DFT results

HSE06 run on interstitial H near the interface of GeO2 on Ge(001), 7.7 Å into the Ge from interface 2, bonded to 2 Ge at charge +1, bonded to 1 Ge at charge -1 (remark: one site in one model; a metastable level; its depth differs with its charge; this method missed its lab check; includes rebonding) finished: energy level above the valence band of germanium for a vertical change of charge state from -1 to 0 = -0.04 eV, Franck-Condon relaxation energy in charge state 0 after the vertical transition from -1 = 0.26 eV, mass-weighted structural difference between the equilibrium geometries in charge states 0 and -1 = 8.8 amu^½ Å